formula & space group & case & method & remark & result \\
\hline
α-cristobalite SiO2 (101) with a trimethylsiloxy grafting density of 2.4 nm⁻² and a surface OH density of 2.4 nm⁻² & - & Ga atom (bonded to 3 Cl, and to O of the surface) of intact adsorbed GaCl3, adsorbed at an areal density of 0.61/nm² & r2SCAN+rVV10 & one of several forms of this termination & minimum bond distance r_min(Ga–Cl) 2.13 Å; longest Ga–Cl bond length 2.15 Å; Ga(adsorbate)-O(surface) bond distance 2.01 Å; height relative to the topmost heavy atom of the surface before adsorption -1.7 Å \\
hydroxylated hexagonal La2O3(0001), with 10.0 OH per nm² & - & N atom (in C8H24N4Ta; bonded to 2 C and Ta; accepting an H bond from O; one of 4 alike) of the adsorbed product of the step O-H* + Ta(NMe2)5 → O-Ta(NMe2)4* + HNMe2, coverage 0.83 per nm² & HSE06 ΔSCF on r2SCAN+rVV10 geometries & its lab check passed, but had no case like this; one of several forms of this termination; the surface is metastable, as it has a lower form; the product may have lower forms; a little less sure, as it converged slowly & N 1s BE (vs. E_vac of the adsorbate-free surface, one-point calibration to experiment) 401.30 eV \\
sapphire (aluminum oxide) & - & nearest-neighbor Zr_Al–F_O pair, net charge -2 e & r2SCAN meta-GGA & such values missed their lab check & initial-state ΔEB(O 1s) w.r.t. perfect crystal (one atom at r = 3.1 Å from defect center, 2nd highest value of 3 site types at this r) -0.82 eV; initial-state O 1s core-level binding-energy shift relative to the perfect crystal (single atom 3.1 Å from the defect center, highest value among 3 inequivalent sites at that distance) -0.70 eV; initial-state O 1s core-level binding energy shift relative to the pristine crystal for an atom 3.2 Å from the defect center -1.14 eV; initial-state O 1s core-level binding energy shift relative to the pristine crystal for an atom 3.4 Å from the defect center -1.18 eV; initial-state O 1s core-level binding energy shift relative to the pristine crystal for an atom 3.5 Å from the defect center -0.71 eV \\
zinc-blende gallium phosphide & F-43m, no. 216 & Al_i, net charge +1 e & HSE06 hybrid DFT & - & on-site force constant of Al along the softest direction 8.3 eV/Å²; middle eigenvalue of the on-site force-constant matrix of Al 8.3 eV/Å²; on-site spring constant k_max of aluminum in the direction of greatest stiffness 14.8 eV/Å² \\